First-principles data

NiSi2 in Fm-3m, -1.5% biaxial strain in the (110) plane by GGA-PBEsol → computed E_gap 0.00 eV